Calculated properties

Formula	Symmetry	Case	Theory	Remark	Result
Ni-Al compound NiAl	-	thin film exposing the (110) face, ca. 10 Å thick	RPBE	-	mean density of states in a window of roughly ±0.2 eV centred on EF 0.522 states/eV per atom
vanadium selenide VSe2	P-3m1	2D slab, 2-layer-thick film	vdW-DF	-	mean density of states in a window of roughly ±0.2 eV centred on EF 0.555 states/eV per atom; spin polarization near the Fermi level -8.76 %; largest local spin magnetic moment μ_spin 0.592 Bohr magnetons
Li-In compound Li5In4	-	thin film exposing the (0001) face, film thickness ~9 Å, {111}-oriented with respect to the parent cubic axes, Na in place of the outermost Li	PBEsol	doubtful	mean density of states in a window of roughly ±0.2 eV centred on EF 0.363 states/eV per atom
yttrium vanadium silicide YVSi2	Pmc21	(110) surface, 9.2 Å thick	PBE	-	mean density of states in a window of roughly ±0.2 eV centred on EF 0.871 states/eV per atom
Mg-Cu-Al compound MgCuAl2	Cmcm	(001) surface, 14.1 Å thick	r2SCAN	-	mean density of states in a window of roughly ±0.2 eV centred on EF 0.344 states/eV per atom
zirconium titanium tungsten nitride ZrTiW2N2	Amm2	(010) surface, 7.0 Å thick	PBE	doubtful: the cell's symmetry or starting geometry may have kept it from a lower structure	mean density of states in a window of roughly ±0.2 eV centred on EF 1.022 states/eV per atom
VSnSe4	P2/m	sheet, 2 layers	optB88-vdW	-	mean density of states in a window of roughly ±0.2 eV centred on EF 0.491 states/eV per atom; spin polarization near the Fermi level 51.57 %; largest local spin magnetic moment μ_spin 0.943 Bohr magnetons
molybdenum carbide MoC	F-43m	(110) surface, 8.2 Å thick	PBE	-	mean density of states in a window of roughly ±0.2 eV centred on EF 0.607 states/eV per atom
tantalum tungsten carbide Ta4WC5	Immm	(010) surface, 6.6 Å thick	PBEsol	-	mean density of states in a window of roughly ±0.2 eV centred on EF 0.461 states/eV per atom
Ti-Au compound TiAu3	I4/mmm	(100) surface, 8.5 Å thick	revPBE	-	mean density of states in a window of roughly ±0.2 eV centred on EF 0.741 states/eV per atom; spin polarization near the Fermi level 17.34 %; largest local spin magnetic moment μ_spin 0.346 Bohr magnetons
Cr-Sn compound CrSn2	-	thin film exposing the (0001) face, ca. 10 Å thick	PBEsol	-	mean density of states in a window of roughly ±0.2 eV centred on EF 0.806 states/eV per atom; spin polarization near the Fermi level 5.15 %; largest local spin magnetic moment μ_spin 3.361 Bohr magnetons
W-Mo compound WMo2	Fmmm	-	PBE	-	mean density of states in a window of roughly ±0.2 eV centred on EF 0.574 states/eV per atom
ScHfSi	P63/mmc	(10-10) surface, 16.1 Å film	PBEsol	-	mean density of states in a window of roughly ±0.2 eV centred on EF 1.006 states/eV per atom
SnSi2CGe2(010) slab	Imm2	3.8 Å thick	vdW-DF-cx	-	mean density of states in a window of roughly ±0.2 eV centred on EF 0.404 states/eV per atom
titanium tantalum silicide TiTaSi4	Amm2	-	PBE	-	mean density of states in a window of roughly ±0.2 eV centred on EF 0.457 states/eV per atom
HfTiSi4	F222	(110) surface, 8.5 Å film	rev-vdW-DF2	-	mean density of states in a window of roughly ±0.2 eV centred on EF 0.614 states/eV per atom
Sc-Nb compound ScNb	P-6m2	(11-20) surface, 4.6 Å thick	PBE	-	mean density of states in a window of roughly ±0.2 eV centred on EF 1.632 states/eV per atom
platinum palladium silicide PtPdSi2	Pmn21	(010) surface, 16.6 Å thick	vdW-DF	-	mean density of states in a window of roughly ±0.2 eV centred on EF 0.408 states/eV per atom
iridium ruthenium nickel germanide IrRu2NiGe2	P-4m2	(001) surface, 12.5 Å thick	PBEsol	-	mean density of states in a window of roughly ±0.2 eV centred on EF 1.502 states/eV per atom
rock-salt ScS(001) slab	-	10.3 Å thick	PBE	-	mean density of states in a window of roughly ±0.2 eV centred on EF 0.639 states/eV per atom
Ni-Al compound NiAl2	Immm	(001) surface, 4.0 Å thick	PW91	-	mean density of states in a window of roughly ±0.2 eV centred on EF 0.787 states/eV per atom
PdTeSe	P3m1	(11-20) surface, 5.9 Å film	rev-vdW-DF2	-	mean density of states in a window of roughly ±0.2 eV centred on EF 0.335 states/eV per atom
Ni3C	R-3c	(10-10) surface, 5.2 Å film	LDA	doubtful	mean density of states in a window of roughly ±0.2 eV centred on EF 0.645 states/eV per atom
SnHfSe2Te2	P2/m	2D slab, 1-layer-thick film	PBE	doubtful: the k-mesh, or the interpolation on it, may be too coarse	mean density of states in a window of roughly ±0.2 eV centred on EF 0.294 states/eV per atom